InGaZnO4 (amorphous, low density, 4.75 g/cm³), O atom (bonded to 1 In and 2 Ga; 3.71 Å from the defect) at an O vacancy holding two H (charge 0; as two H on metals; the missing O was bonded to 2 In, 1 Ga and 1 Zn; nearest metals In at 2.0 Å, Ga at 2.3 Å, Zn at 2.6 Å, In at 2.6 Å and Zn at 3.5 Å) / LAK on r2SCAN geometries (remark: such values missed their lab check; a learned potential made the glass; includes a lasting rearrangement of the glass) / electric quadrupole coupling constant C_Q of the O-17 nucleus: 4.57 MHz
amorphous InGaZnO_x (In/Ga/Zn molar ratio 1/2/1), O atom (bonded to 1 In and 2 Ga at 1.81 to 2.08 Å), defect-free quenched configuration #6 / LAK on r2SCAN geometries (remark: such values missed their lab check; a learned potential made the glass) / electric quadrupole coupling constant C_Q of the O-17 nucleus: 4.40 MHz
amorphous In-Ga-O with In:Ga = 1:5, O atom (neighbours Ga at 1.85 Å (which has 4 O), Ga at 1.91 Å (5 O), In at 2.10 Å (5 O); 3.71 Å from the defect) at an O vacancy holding one H (charge -1; as H on metal; the missing O was bonded to 1 In and 2 Ga; nearest metals Ga at 1.7 Å, In at 1.8 Å, Ga at 2.2 Å, Ga at 3.2 Å and Ga at 3.3 Å) / LAK on r2SCAN geometries (remark: such values missed their lab check; a learned potential made the glass; metals trap two of the electrons, and in HSE06 such forms are almost never as stable as charge +1; the sign means little, as η is near 1) / electric quadrupole coupling constant C_Q of the O-17 nucleus: -3.31 MHz / asymmetry parameter of the nuclear quadrupole interaction: 0.94
amorphous Ga-Zn-O with Ga:Zn = 5:1, O atom (bonded to 3 Ga; 2.23 Å from the defect) at an O vacancy holding one H (charge +1; as H on metal; the missing O was bonded to 3 Ga; nearest metals Ga at 1.9 Å, Ga at 2.0 Å, Ga at 2.3 Å, Ga at 3.4 Å and Ga at 3.4 Å) / LAK on r2SCAN geometries (remark: such values missed their lab check; a learned potential made the glass) / electric quadrupole coupling constant C_Q of the O-17 nucleus: 4.78 MHz
amorphous InGaZnO_x (In/Ga/Zn molar ratio 3/2/1), O atom (bonded to 2 In and 1 Ga; 3.46 Å from the defect) at interstitial H (charge -1; as a hydroxyl; nearest metals Ga at 2.4 Å, Ga at 2.5 Å, Zn at 2.5 Å, In at 2.7 Å and In at 2.7 Å) / HSE06 on r2SCAN geometries (remark: such values missed their lab check; a learned potential made the glass; it may ionize in a larger cell; metals trap two of the electrons, and in HSE06 such forms are almost never as stable as charge +1) / electric quadrupole coupling constant C_Q of the O-17 nucleus: 4.62 MHz
amorphous InGaZnO_x (In/Ga/Zn molar ratio 10/1/1), O atom (bonded to 3 In and 1 Ga; 2.75 Å from the defect) at an O vacancy holding one H (charge +1; as H on metal; the missing O was bonded to 2 Ga and 1 Zn; nearest metals Ga at 1.8 Å, Zn at 1.9 Å, Ga at 2.8 Å, Ga at 3.2 Å and In at 3.5 Å) / r2SCAN meta-GGA (remark: such values missed their lab check; a learned potential made the glass) / electric quadrupole coupling constant C_Q of the O-17 nucleus: -2.64 MHz / asymmetry parameter of the nuclear quadrupole interaction: 0.45
amorphous In-Zn oxide (In:Zn = 5:1), O atom (bonded to 4 In; 3.25 Å from the defect) at interstitial H (charge -1; as a hydroxyl; nearest metals Zn at 2.5 Å, Zn at 2.7 Å, In at 2.8 Å, In at 2.8 Å and In at 2.9 Å) / HSE06 on r2SCAN geometries (remark: such values missed their lab check; a learned potential made the glass; it may ionize in a larger cell; metals trap two of the electrons, and in HSE06 such forms are almost never as stable as charge +1) / electric quadrupole coupling constant C_Q of the O-17 nucleus: 2.69 MHz
amorphous In-Zn-O with In:Zn = 1:2, O atom (bonded to 2 In and 1 Zn; to 2 In and 2 Zn without the defect; 3.26 Å from the defect) at an O vacancy holding one H (charge -1; as H on metal; the missing O was bonded to 3 In and 2 Zn; nearest metals In at 1.8 Å, Zn at 2.1 Å, In at 2.3 Å, In at 2.8 Å and Zn at 2.9 Å) / r2SCAN meta-GGA (remark: such values missed their lab check; a learned potential made the glass; it may ionize in a larger cell; metals trap two of the electrons, and in HSE06 such forms are almost never as stable as charge +1) / electric quadrupole coupling constant C_Q of the O-17 nucleus: 5.31 MHz / asymmetry parameter of the nuclear quadrupole interaction: 0.62
Ga2O3 in the amorphous state, O atom (of a hydroxyl; neighbours Ga at 1.89 Å (which has 4 O), Ga at 1.92 Å (4 O); H at 0.973 Å; 0.97 Å from the defect) at interstitial H (charge +1; as a hydroxyl; nearest metals Ga at 2.4 Å, Ga at 2.5 Å, Ga at 2.7 Å, Ga at 3.0 Å and Ga at 3.5 Å) / r2SCAN meta-GGA (remark: such values missed their lab check; a learned potential made the glass; includes a lasting rearrangement of the glass; the sign means little, as η is near 1) / electric quadrupole coupling constant C_Q of the O-17 nucleus: 7.28 MHz / asymmetry parameter of the nuclear quadrupole interaction: 0.86
amorphous In-Ga-O with In:Ga = 2:1, O atom (bonded to 3 In; 3.72 Å from the defect) at interstitial H (charge -1; as H on metal; nearest metals Ga at 1.5 Å, In at 2.5 Å, Ga at 2.6 Å, Ga at 3.1 Å and In at 3.4 Å) / LAK on r2SCAN geometries (remark: such values missed their lab check; a learned potential made the glass; usually not the lowest form at this charge; includes a lasting rearrangement of the glass) / electric quadrupole coupling constant C_Q of the O-17 nucleus: 4.67 MHz
amorphous InGaZnO_x (In/Ga/Zn molar ratio 3/1/1), O atom (bonded to 1 In and 3 Ga at 1.93 to 2.41 Å), defect-free quenched configuration #7 / LAK on r2SCAN geometries (remark: such values missed their lab check; a learned potential made the glass; the sign means little, as η is near 1) / electric quadrupole coupling constant C_Q of the O-17 nucleus: -1.98 MHz
amorphous InGaZnO_x (In/Ga/Zn molar ratio 2/1/3), O atom (bonded to 1 In, 1 Ga and 1 Zn; 2.81 Å from the defect) at interstitial H (charge +1; as a hydroxyl; nearest metals In at 2.7 Å, In at 2.8 Å, Zn at 2.8 Å, Zn at 2.8 Å and Ga at 3.1 Å) / HSE06 on r2SCAN geometries (remark: such values missed their lab check; a learned potential made the glass; includes a lasting rearrangement of the glass) / electric quadrupole coupling constant C_Q of the O-17 nucleus: 5.65 MHz